DFT results

Q: What does RPBE-D3//r2SCAN+rVV10 give for EtI adsorbed on amorphous Si3N4 with 4.3 NH2 and 4.3 NH per nm² (not dissociated, surface concentration 0.86E14 cm-2) (remark: not checked against measurements; one small patch, and a learned potential made the glass; the surface is metastable, as it has a lower form)?
A: The adsorption energy, defined as E(adsorbate/surface) − E(surface) − E(free adsorbate) is -0.58 eV.

Task: estimate the rev-vdW-DF2 result for *CH2C(O)CHC(C)O → *CH2C(O)CC(C)O + *H over Mo(321).
Answer: d(C–H) at the transition state for the bond being cleaved 1.61 Å, modulus of the imaginary harmonic frequency of the transition structure on a rigid slab 1034 1/cm, total net Bader charge of the adsorbed species in the TS geometry -3.01 e and ZPVE correction to the forward barrier height -0.20 eV

Task: estimate the r2SCAN+rVV10//rev-vdW-DF2 result for the dissociation of adsorbed Ru(C2H5)Cl(CO)3 into adsorbed RuCl(CO)3 and C2H5 on the Al-terminated RuAl(100) surface (remark: this method puts whole depositions too far uphill).
Answer: ΔE_rxn (species adsorbed separately) -0.79 eV

Task: estimate the r2SCAN on HSE06 geometries result for N_i in alpha-alumina (charge +1, spin 1, about C1 symmetry, nucleus: Al with 5 O at 1.78 to 2.00 Å and 1 N at 1.90 Å, 1.9 Å from the atom with the most spin) (remark: a lower, rearranged state exists; the ground state is unsure; the isotropic part lacks core polarization).
Answer: isotropic ²⁷Al HFCC 22.0 MHz and axial part b of the aluminum-27 hyperfine interaction (A∥ = A_iso + 2b) 4.69 MHz

Q: What does harmonic transition-state theory on r2SCAN+rVV10//rev-vdW-DF2 give for the reaction SiClF3* → SiF3* + Cl* on Ni/Si-terminated NiSi(111) (remark: the same calculation in rev-vdW-DF2 missed its lab check on barriers)?
A: The log10(k_f/s⁻¹) at 200 °C is 6.4, the log10(k_f/s⁻¹) at 300 °C is 7.4, the log10(k_f/s⁻¹) at 400 °C is 8.1, the common logarithm of the rate constant of the back reaction in s⁻¹ per site, at 300 °C and unit coverages is -5.0 and the base-10 logarithm of the reactive sticking coefficient at 300 °C is -5.8.

Q: What does HSE06-D3(BJ)//r2SCAN+rVV10 give for a neutral Sb atom on P's site in clean InP(001)-2×4 with mixed dimers (2.77 nm² cell) (remark: r2SCAN+rVV10 missed its lab check)?
A: The segregation energy from the seventh atomic layer to the top atomic layer (negative if favourable) is -0.73 eV, the segregation energy from the seventh atomic layer to the third atomic layer (negative if favourable) is -0.35 eV and the segregation energy from the seventh atomic layer to the fifth atomic layer (negative if favourable) is -0.13 eV.

Task: estimate the r2SCAN+rVV10 result for ethylene glycol adsorbed on bare Cu(111) (not dissociated, surface concentration 1.14E14 cm-2).
Answer: net charge of the adsorbed species by Bader partitioning -0.02 e and adsorption-induced work function change -0.61 eV

Q: What does DFT-r2SCAN give for a Zn atom (bonded to 4 O at 1.91 to 2.12 Å) in amorphous In-Ga-Zn oxide (In:Ga:Zn = 3:1:2) (defect-free, quenched sample 7) (remark: such values missed their lab check; a learned potential made the glass)?
A: The ⁶⁷Zn quadrupole coupling C_Q (eQV_zz/h) is 27.9 MHz and the EFG tensor asymmetry is 0.47.

Task: estimate the rev-vdW-DF2 result for CH3OH adsorbed on Co/Si-terminated CoSi2(110) (remark: this method missed its lab check on binding energies).
Answer: Gibbs adsorption energy within the harmonic approximation at 200 °C and 10 Pa 0.53 eV, Gibbs adsorption energy within the harmonic approximation at 300 °C and 10 Pa 0.77 eV and Gibbs adsorption energy within the harmonic approximation at 400 °C and 10 Pa 1.00 eV

Q: What does B2GP-PLYP-D3(BJ)//ωB97X-D3(BJ) give for gaseous MoMeF5 (name: pentafluoro(methyl)molybdenum) (remark: not checked against measurements)?
A: The vertical ionization potential is 11.77 eV, the adiabatic ionisation potential (AIP) for forming the rearranged cation is 8.50 eV, the electron affinity at the fixed neutral geometry is 2.89 eV, the adiabatic EA is 3.53 eV and the VDE of the anion is 3.99 eV.

Q: What does HSE06 on r2SCAN geometries give for an O atom (bonded to 2 Ga and 1 Zn; 2.69 Å from the defect) at an O vacancy (charge +2; the missing O was bonded to 1 Ga and 2 Zn; nearest metals Zn at 2.1 Å, Zn at 3.1 Å, Zn at 3.3 Å, Zn at 3.4 Å and In at 3.4 Å) in low-density amorphous InGaZnO4 (5.24 g/cm³) (remark: such values missed their lab check; a learned potential made the glass; includes a lasting rearrangement of the glass)?
A: The C_Q(¹⁷O) is 5.10 MHz.

Task: estimate the RPBE//rev-vdW-DF2 result for skutterudite iridium triphosphide (remark: not checked against measurements).
Answer: formation energy per atom (from solid Ir and black phosphorus) -0.67 eV/atom

Task: estimate the r2SCAN + Landauer transport result for P substituting for Sc at the Σ11 (113)[1-10] symmetric tilt grain boundary in L12 Al3Sc (solute coverage of 0.9 nm⁻²) (remark: this method missed its lab check on pure metals' clean boundaries; may not be converged).
Answer: segregation-induced change in GB specific resistance -0.23 fΩ m², RA product 1.51 fΩ m², ⟨R⟩, average electron reflection probability 46.3 % and conductance per area from the Landauer formula 0.3069 ×10¹⁵ S/m²

Q: What does DFT-r2SCAN give for an O vacancy near the interface of SiO2 deposited on the polar faces of GaN (depth 2.5 Å in a-SiO2 from interface 1 with the Ga face (0001) of GaN, site with 2 Si neighbours) (remark: one site in one model; a lower state of another sort isn't counted; the defect moves or rebonds away from this site; a charge may be bound only by the small cell; the same calculation in HSE06 missed its lab check)?
A: The effective correlation energy U (negative for negative-U behavior), charge state +1 is -1.46 eV.

Task: estimate the ωB97M(2)//PBE0-D3(BJ) result for the gas-phase reaction Al(CH3CH(CH2)CH3)Br2 → Al(CH3)Br2 + CH3CHCH2 (remark: the same calculation in ωB97M-V missed its lab check on main-group barriers).
Answer: activation enthalpy at 298 K (one step) 155.6 kJ mol⁻¹

Task: estimate the ωB97M-V//ωB97X-D3(BJ) result for the gas-phase unimolecular decomposition of the BH(CO) cation to the BH cation and neutral CO (remark: not checked against measurements).
Answer: fragmentation energy at 0 K 2.45 eV

Task: estimate the DFT-HSE06 result for Ru_i in α-beryllium oxide (remark: a lower state may be missing; this method missed its lab check on levels).
Answer: zero-phonon line for hole capture in charge state +1 5.22 eV, lattice reorganization energy λ (h⁺ capture, initial q = +1) 1.73 eV, ⟨ħω⟩ (h⁺ capture, initial q = +1) 95 meV, S (Huang–Rhys, lower bound) for h⁺ capture at q = +1 18.3, classical activation energy for non-radiative capture of a hole by the defect with charge +1 1.76 eV and emission peak energy for radiative hole capture in charge state +1 3.49 eV

Task: estimate the r2SCAN-D4//PBE0-D3(BJ) result for the gas-phase reaction Si(OMe)3(OEt) → Si(OH)(OMe)3 + C2H4 (remark: not checked against measurements).
Answer: enthalpy of activation at 298 K (one step) 242.0 kJ mol⁻¹

Task: estimate the DFT-r2SCAN result for Hg_Al in wurtzite aluminum nitride (lowest-energy configuration for each charge state) (remark: not checked against measurements).
Answer: lowest eigenvalue of the elastic dipole tensor in charge state -1, with the Fermi level at the VBM (positive for lattice expansion) 10.6 eV, intermediate principal value of the elastic dipole tensor (positive = expansive) for charge state -1, Fermi level at the VBM 18.3 eV and maximum eigenvalue of the elastic dipole tensor P_ij for q = -1 and E_F = E_VBM (positive = expansive) 18.3 eV

Task: estimate the ωB97X-D3(BJ) result for gaseous AlCl3(py)⁺ (doublet, cation of: trichloro(pyridine)aluminium).
Answer: maximum bond angle θ(Cl-Al-N) 113 degrees

Q: What does ωB97X-D3(BJ) give for gaseous WOCl2 (name: dichlorooxotungsten) (remark: a ground state's spin is unsure)?
A: The R_W–O is 1.673 Å, the W–Cl distance (center to ligand) is 2.274 Å, the Cl–W–Cl angle is 122 degrees and the Cl-W-O bond angle is 119 degrees.

Q: What does DFT-r2SCAN give for Sb migration by the vacancy mechanism in 4H-SiC [P63mc] (path: the lowest for long-range travel within one plane, on Si's site, paired with a vacancy of Si, charge +1) (remark: a rival form or path lies close; not checked against measurements)?
A: The migration volume (positive if pressure raises the barrier) is 11.3 Å3.

Q: What does rev-vdW-DF2 give for the reaction Ir(Me-amd)(CO)* → Ir(CO)* + Me-amd* on Ir(111) (Me-amd: N,N'-dimethylacetamidinate)?
A: The d(Ir–N) at the transition state for the bond being cleaved is 2.65 Å, the modulus of the imaginary harmonic frequency of the transition structure on a rigid slab is 31 1/cm, the total net Bader charge of the adsorbed species in the TS geometry is -0.20 e and the ZPVE correction to the forward barrier height is -0.01 eV.

Q: What does r2SCAN + transition-state theory with a kT/h prefactor give for V_O near the GeO2/Ge(001) interface (1.9 Å into the amorphous GeO2 from interface 1, total charge 0, reaction: Ge-Ge + H2 → Ge-H + H-Ge) (remark: one path at one site in one model; not checked against measurements)?
A: The log10 of the ZPE-corrected forward rate constant in s⁻¹ at 125 °C is -14.7, the log10 of the ZPE-corrected forward rate constant in s⁻¹ at 400 °C is -3.2, the common logarithm of the zero-point-corrected back-reaction rate in s⁻¹ at 125 °C is -7.9 and the common logarithm of the zero-point-corrected back-reaction rate in s⁻¹ at 400 °C is 0.8.